Simulation summary

* zinc-blende GaSb, Hᵢ–V_Sb: HSE06 hybrid DFT (remark: v_Sb–H_i(-1) can rearrange into a lower defect; v_Sb–H_i(-3) can rearrange into a lower defect; v_Sb–H_i can rearrange into a lower defect; at or just beyond a band edge in HSE06) (-3/-1) level relative to the valence band maximum 0.81 eV, (-3/-1) level's depth below the conduction band minimum -0.06 eV
* aeschynite-type YCrWO₆, (210) surface plane, O (out of 7 O) termination above 3 O, O, YW, Cr, CrW, 6 O (out of 7 O) and O, from the bulk band edges: HSE06 hybrid DFT valence band maximum below the vacuum level 7.01 eV
* monoclinic Ga₂O₃, Hᵢ–Zr_Ga: HSE06 hybrid DFT complex binding energy (energy cost of separating the pair) for Zr_Ga⁺¹ + Hᵢ⁺¹ → (Zr_Ga-Hᵢ)⁺² -0.42 eV, complex binding energy (energy cost of separating the pair) for Zr_Ga⁺¹ + Hᵢ⁺¹ + 2 e⁻ → (Zr_Ga-Hᵢ)⁰ 0.34 eV
* GaAl₂N₃ (Cm), point defect C_N, site 2a at 0.85 0 0.82: HSE06 hybrid DFT (+1/+3) level relative to the valence band maximum 0.09 eV, (+1/+3) level's depth below the conduction band minimum 4.59 eV, (0/+1) level relative to the valence band maximum 0.60 eV, donor ionization energy (0/+1) 4.08 eV, acceptor ionization energy (-1/0) 1.44 eV, (-1/0) level's depth below the conduction band minimum 3.25 eV
* beta-Mg2P2O7 (C2/m), S on O's site, site 8j at 0.23 0.15 0.22: r2SCAN with HSE06 band edges (remark: further charges may be stable) no. of unpaired e⁻ (charge +2) 0.00, no. of unpaired e⁻ (charge +1) 1, no. of unpaired e⁻ (charge 0) 0.00
* SrMgP₃O₂N₅ (P2₁/c), point defect V_O, site 4e at 0.28 0.55 0.45: r2SCAN with HSE06 band edges (remark: further charges may be stable) zero-phonon line (ZPL) for electron capture at q = +1 4.20 eV, dFC (electron capture, initial charge state +1) 1.31 eV, avg. phonon energy (e⁻ capture at q = +1) 85 meV, Huang–Rhys factor (lower bound) for electron capture in the +1 charge state 15.5, configuration-coordinate crossing-point barrier for electron capture by the +1 charge state 1.59 eV, photoluminescence peak energy for radiative recombination of a conduction-band electron with the defect in charge state +1 2.89 eV
* Zr₁₋ₓHfₓ (x = 0.5) (P6₃/mmc), configurationally random alloy: r2SCAN meta-GGA average Zr–Zr nearest-neighbor distance 3.20 angstrom, average nearest-neighbor distance d(Zr–Hf) 3.19 angstrom, average Hf–Hf nearest-neighbor distance 3.18 angstrom
* SbAsTeSe2 (R3m), N on Te's site, in the growth that favours it most: r2SCAN+rVV10 with HSE06 band edges formation energy at the VBM for charge state 0 3.07 eV, formation energy at the VBM for charge state -1 3.07 eV
* CdGeN2 (Pna21), (110) surface, ending in CdN over Cd, from the bulk band edges: HSE06 hybrid DFT valence band maximum below the vacuum level 5.83 eV
* Pt₂CrS₆ (C2/m): r2SCAN+rVV10 cell volume per atom 18.9 Å³/atom
* CsSbO₂ (C2/c), (110) surface plane, Cs termination above O, from the bulk band edges: HSE06 hybrid DFT valence band maximum below the vacuum level 3.64 eV
* wurtzite AlN, Ca_Al–C_N: HSE06 hybrid DFT acceptor ionization energy (-1/0) 1.37 eV, (-1/0) level's depth below the conduction band minimum 4.22 eV, (-2/-1) level relative to the valence band maximum 3.29 eV, (-2/-1) level's depth below the conduction band minimum 2.31 eV
* wurtzite GaN (P63mc), Ca on Ga's site: HSE06 hybrid DFT (0/+1) level relative to the valence band maximum 0.03 eV, donor ionization energy (0/+1) 3.17 eV, acceptor ionization energy (-1/0) 0.49 eV, (-1/0) level's depth below the conduction band minimum 2.71 eV; vs expt.: GaN (P63mc): defect level above the valence band 169 meV, or 0.169 eV (for Ca, acceptor activation energy), defect level above the valence band 169 meV (for Ca, acceptor)
* Ba₄Nb₂TeO₁₂ (R3m), point defect Ti_Nb, site 3a at 0 0 0.29: r2SCAN with HSE06 band edges zero-phonon line (ZPL) for electron capture at q = 0 3.52 eV, dFC (electron capture, initial charge state 0) 1.03 eV, avg. phonon energy (e⁻ capture at q = 0) 50 meV, Huang–Rhys factor (lower bound) for electron capture in the 0 charge state 20.4, configuration-coordinate crossing-point barrier for electron capture by the 0 charge state 1.50 eV, photoluminescence peak energy for radiative recombination of a conduction-band electron with the defect in charge state 0 2.49 eV
* polar orthorhombic HfO₂ (Pca2₁), Mg_Hf–F_O: HSE06 hybrid DFT complex binding energy (energy cost of separating the pair) for F_O⁺¹ + Mg_Hf⁻² → (F_O-Mg_Hf)⁻¹ 0.92 eV, complex binding energy (energy cost of separating the pair) for F_O⁻¹ + Mg_Hf⁻² → (F_O-Mg_Hf)⁻³ 0.41 eV
* CuTiSn₂S₅ (Cmc2₁), (021) surface plane, Sn termination above S: r2SCAN+rVV10 work function 4.12 eV